Simulation summary

crystal, symmetry, method, result
AuNaTe, P63mc, PBEsol, polycrystalline shear modulus in the Voigt-Reuss-Hill approximation 14.02 GPa; Young's modulus (Voigt–Reuss–Hill average) 36.32 GPa; second-order elastic constant C11 102.5 GPa; second-order elastic constant C12 60.62 GPa; second-order elastic constant C13 6.43 GPa; second-order elastic constant C33 19.99 GPa
SnGaYLa, Amm2, MACE-MPA-0 (machine-learned potential), polycrystalline shear modulus in the Voigt-Reuss-Hill approximation 32.38 GPa; Young's modulus (Voigt–Reuss–Hill average) 80.43 GPa; Voigt-Reuss-Hill Poisson ratio ν_VRH 0.242; longitudinal sound velocity v_l (polycrystalline) 3.928 km s⁻¹; transverse acoustic velocity v_T in polycrystalline form 2.292 km s⁻¹; Debye temperature from elastic constants 249.1 K
Rb2PoI6, I4/m, SG4, polycrystalline shear modulus in the Voigt-Reuss-Hill approximation 3.50 GPa; Young's modulus (Voigt–Reuss–Hill average) 9.22 GPa; second-order elastic constant C11 15.00 GPa; second-order elastic constant C12 2.89 GPa; second-order elastic constant C13 6.25 GPa
Au2Cu3In, P-62m, PET-MAD-S 1.6 (machine-learned potential), polycrystalline shear modulus in the Voigt-Reuss-Hill approximation 29.94 GPa; Young's modulus (Voigt–Reuss–Hill average) 82.88 GPa; second-order elastic constant C11 146.0 GPa; second-order elastic constant C12 110.2 GPa; second-order elastic constant C13 93.79 GPa; second-order elastic constant C33 186.7 GPa